Calculated properties

GGA-PBE gives tetragonal MgTa$_{3}$Ru$_{2}$Pt$_{2}$ (space group No. 129) a density of 14.80 g/cm³, an energy above competing phases of 133 meV/atom, a cohesive energy of 6.71 eV/atom and a states at Fermi level of 0.87 per eV per atom.